Computed values

formula  space group  functional  density of states within about 0.4 eV of the Fermi energy [states/eV per atom]
Hf4Ni7Ge6  Im-3m  DFT-PBEsol  0.737
In2ZnP2Br2  R3m, rhombohedral  rev-vdW-DF2  0.295